compound & case & method & remark & infrared band strength per cell, summed over the two in-plane axes [km/mol] \\
\hline
hydroxylated α-cristobalite SiO2(101) (single silanols, 4.9 OH/nm²) & band of the O-H stretch of weakly hydrogen-bonded OH bonded to Si (one mode per cell) at the reacting site before the step Zn-O-H* + Hf(NMe2)4 → Zn-O-Hf(NMe2)3* + HNMe2 (earlier: ZnMe2 binds at O-H and loses Me as CH4, then H2O replaces the grafted group's Me with OH, releasing CH4), 1.6 nm² cell & GGA-PBEsol & not checked against measurements; rough, from few k-points & 510 \\